formula & symmetry & system & theory & remark & VBM depth below vacuum [eV] \\
\hline
orthorhombic lanthanum yttrium oxide & - & (100)-oriented surface & r2SCAN+rVV10 & - & 5.44 \\
Ag3SbSe4 & I-42m & (001) surface & r2SCAN+rVV10 & - & 5.42 \\
Al4 As4 Mg1 Te1 & Pca2_1, orthorhombic & (010)-oriented surface & r2SCAN+rVV10 & - & 4.98 \\
Na2ZnGeO4 & Pc & (010) surface & r²SCAN & - & 5.66 \\
Mo1 O10 Sn2 Sr4 & P2_1/c, monoclinic & (100)-oriented surface & r²SCAN & - & 1.73 \\
Ac2 Hf1 Mg1 Te6 & P2_1/c, monoclinic & (102)-oriented surface & r2SCAN+rVV10 & - & 4.54 \\
Ca1 Li3 N4 P1 Sr1 & P2_1, monoclinic & (10-1)-oriented surface & r²SCAN & - & 2.02 \\
Ga2 Ge1 P4 Zn1 & I-42m, tetragonal & (102)-oriented surface & r²SCAN & - & 5.49 \\
Hg1 Na2 Se2 & C2/m, monoclinic & (001)-oriented surface & r2SCAN+rVV10 & - & 5.43 \\
Nd3CuO6 & P2/m & (110) surface & r²SCAN & 4f levels left out & 5.69 \\
ordered Sb2Te0.5Se2.5 & C2/m, monoclinic & (100)-oriented surface & r2SCAN+rVV10 & - & 5.40 \\
Al2 La4 Mg1 O10 & I4/mmm, tetragonal & (001)-oriented surface & r²SCAN & - & 3.74 \\
Ca3 Cd1 Se4 & I4/mmm, tetragonal & (100)-oriented surface & r2SCAN+rVV10 & - & 5.11 \\
Cr1 F6 Li1 & Pna2_1, orthorhombic & (210)-oriented surface & r2SCAN+U+rVV10 & - & 8.99 \\
Ac1 O4 Rb1 Si1 & Pnma, orthorhombic & (210)-oriented surface & r²SCAN & - & 5.64 \\
O3 Sn1 Ti1 & P6_322, hexagonal & (0001)-oriented surface & r2SCAN+rVV10 & - & 4.90 \\
Bi5 Lu3 O12 & I-43m, cubic & (110)-oriented surface & r²SCAN & - & 4.95 \\
Cs2 Sn1 Te3 & C2/m, monoclinic & (11-1)-oriented surface & r²SCAN & - & 4.52 \\
ordered Ga0.5Al1.5O3 & P2_1/c, monoclinic & (100)-oriented surface & r²SCAN & - & 7.19 \\
RbDy2CuS4 & Cmcm & (130) surface & r2SCAN+rVV10 & 4f levels left out & 4.41 \\
N3 Sr2 Ta1 & C2/c, monoclinic & (010)-oriented surface & r²SCAN & - & 2.45 \\
Hf3 N4 O2 Ti1 & Ibca, orthorhombic & (111)-oriented surface & r²SCAN & - & 5.45 \\
Au1 S2 Sc1 & R-3m, rhombohedral & (01-12)-oriented surface & r²SCAN & - & 5.95 \\
Cs1 Cu1 Te3 Th1 & Cmcm, orthorhombic & (010)-oriented surface & r2SCAN+rVV10 & - & 2.74 \\
LiGaSe2 & Pna21 & (010) surface & r2SCAN+rVV10 & - & 6.30 \\
Mg2SnTe4 & I-4 & (100) surface & r2SCAN+rVV10 & - & 5.49 \\
Al1 In1 O3 & C2/m, monoclinic & (100)-oriented surface & GGA-PBEsol & - & 6.71 \\
H1 N1 O1 Sn1 & R3m, rhombohedral & (11-20)-oriented surface & r2SCAN+rVV10 & - & 6.08 \\
CsCdInS3 & C2/c & (001) surface & r2SCAN+rVV10 & - & 5.24 \\
InAlP2 & Pna21 & (120) surface & r2SCAN+rVV10 & - & 5.68 \\
ordered Mg0.5Zn0.5Se & Pna2_1, orthorhombic & (110)-oriented surface & r2SCAN+rVV10 & - & 6.45 \\
beta-tantalum oxynitride & P2_1/c, monoclinic & (11-1)-oriented surface & r²SCAN & - & 6.54 \\